Within r2SCAN meta-GGA, SrSb2(010) (P21/m, monoclinic) (d_slab = 13.0 Å) is found to have a work function of 3.6 eV.